At the vdW-DF-C09 level, aluminium arsenate (AlAsO$_{4}$) (I$\bar{4}$) shows a lowest optical phonon at the zone centre (negative if imaginary) of 158.0 cm⁻¹.

At the PBE+D3(BJ) level, WPBr (P-6m2) (at 1 GPa) shows a density of states within about 0.2 eV of the Fermi level of 0.805 states/eV per atom.

At the PBE level, WSn$_{2}$ (P6$_{2}$22) shows a volume of 19.9 Å³/atom.

According to PBE, BaCaTi$_{2}$O$_{6}$ (P4/mmm) (under 8 GPa pressure) has a theoretical smallest direct gap of 2.096 eV.